Calculations on Ru/Cu(2 ML)/Mo(110) (single adatom, pseudomorphic film) with r2SCAN+rVV10 (remark: the adatom is metastable, as it's lower once it enters or rearranges the surface; the adatom is partly embedded, or the surface buckles under it; probably depends on the cell's size; functionals disagree on its spin; the added element's arrangement is assumed) yield a d(ad–Cu), shortest, most stable site of 2.45 angstrom, an adsorption height at the most stable site, measured from the clean surface's topmost atom of 0.13 angstrom, a net atomic charge from Bader analysis at the most stable site of -0.12 e and an adatom spin moment magnitude (Hirshfeld) at the preferred adsorption site of 1.62 Bohr magnetons. Calculations on a single V atom adsorbed on Cu(111) with r2SCAN+rVV10 yield a d(ad–Cu), shortest, most stable site of 2.49 angstrom, an adsorption height at the most stable site, measured from the clean surface's topmost atom of 1.96 angstrom, a net atomic charge from Bader analysis at the most stable site of 0.74 e, an adatom spin moment magnitude (Hirshfeld) at the preferred adsorption site of 3.26 Bohr magnetons and an energy of the hcp hollow relative to the fcc hollow of 0.016 eV. With r2SCAN+rVV10, we obtain for Co/Cu(2 ML)/Ir(111) (single adatom, pseudomorphic film) (remark: the added element's arrangement is assumed) a d(ad–Cu), shortest, most stable site of 2.30 angstrom, an adsorption height at the most stable site, measured from the clean surface's topmost atom of 1.12 angstrom, a net atomic charge from Bader analysis at the most stable site of 0.16 e, an adatom spin moment magnitude (Hirshfeld) at the preferred adsorption site of 2.12 Bohr magnetons and an energy of the hcp hollow relative to the fcc hollow of -0.042 eV.